r²SCAN+rVV10 run on CdZnPBr in Pna21 finished: G = 13 GPa, elastic modulus (E) = 35 GPa
r²SCAN run on orthorhombic Al4PbBaO8 in Pmn2_1 finished: cell volume per atom = 14.5 Å³ per atom
GGA-PBEsol run on hexagonal InVTiC in P6_3mc finished: net magnetization = 0.00 μ_B/atom
HSE run on triclinic V15IrIn15AsO64 in P1 finished: calculated SOC-corrected band gap = 1.60 eV
r²SCAN+rVV10 run on tetragonal PdNiTe in P4/nmm, (201) surface plane, without spin polarization finished: WF = 4.72 eV
r²SCAN+U+rVV10 run on monoclinic CuNO3 (cuprous nitrate) in Cc, (110) surface plane (remark: may be polar) finished: specific surface energy = 0.37 J/m²
r²SCAN run on trigonal Sn2In5Sc3Zn2O18 in P3 finished: B0 = 185 GPa
r²SCAN+U run on trigonal NiBaO2 in P3_121 finished: calculated bandgap energy = 1.53 eV
r²SCAN+rVV10 run on orthorhombic PdCs4Te2Cl2 in Cmmm, (130) surface plane finished: specific surface energy = 0.36 J/m²
r²SCAN run on triclinic V2CuO5 in P-1 finished: E_form = -2.19 eV atom⁻¹
r²SCAN+rVV10 run on rhombohedral Mg7TeI12 in R-3 finished: net magnetization = 0.00 μ_B/atom
r²SCAN run on rhombohedral Ba8Ta16O87P16Te in R3 finished: net magnetization = 0.00 μ_B/atom
r²SCAN run on tetragonal Ba2In2O5 (barium indium oxide) in I4_122, (114) surface plane finished: specific surface energy = 0.81 J/m²
G₀W₀@r²SCAN, with spin-orbit coupling where it matters, averaged at 300 K run on monoclinic Al2Se3 (dialuminum triselenide) in Cc, start: r²SCAN, carriers: holes finished: average hole effective mass (G0W0) = 1.51 m_0
r²SCAN run on hexagonal ordered Sc0.5Al0.5N in P6_3mc finished: net magnetization = 0.00 μ_B/atom
HSE run on rhombohedral MgCaTe2 in R-3m finished: calculated bandgap energy = 2.37 eV
r²SCAN+rVV10 run on ZnIn3Al3SnN8 in P1 finished: cell volume per atom = 12.8 Å³ per atom
r²SCAN0 run on rhombohedral Mg16BiSi7O31F in R3m finished: cell volume per atom = 9.6 Å³ per atom
r²SCAN+rVV10 run on cubic Al3Th4 in I-43d finished: G = 25 GPa, elastic modulus (E) = 66 GPa
r²SCAN run on orthorhombic BeMgK2P2 in Ibam finished: cell volume per atom = 22.2 Å³ per atom
r²SCAN run on strontium hexagallate magnetoplumbite, (0001) surface plane (remark: may be polar) finished: specific surface energy = 1.39 J/m²
r²SCAN+rVV10 run on rhombohedral Ta3TiCd3TlO14 in R-3m finished: B0 = 180 GPa
HSE run on rhombohedral Th5N6F2 in R-3m finished: calculated minimum direct band gap = 3.09 eV, calculated SOC-corrected band gap = 2.60 eV
r²SCAN+U+rVV10 run on CaPbBi2Mn4Al2O16 in Pm (remark: the magnetic order is undecided) finished: largest local moment = 2.62 μ_B, magnetisation μ0M = 0.45 T, magnetic energy difference ΔE = E_other − EFM (lowest-energy other order) = -1 meV per magnetic atom